First-principles data

compound & method & remark & thermochemical threshold energy at 0 K [eV] \\
\hline
reaction TaClBr$_2$(g) + e⁻ → TaBr$_2$⁺(g) + Cl(g) + 2e⁻ & B2GP-PLYP-D3(BJ)//ωB97X-D3(BJ) & not checked against measurements; a ground state's spin is unsure & 12.27 \\
gas-phase ion-pair formation e⁻ + Ge(CH2tBu)Cl3 → GeCl3⁻ + CH2tBu⁺ (rearranged) + e⁻ & PBE0-D3(BJ)//ωB97X-D3(BJ) & not checked against measurements & 5.84 \\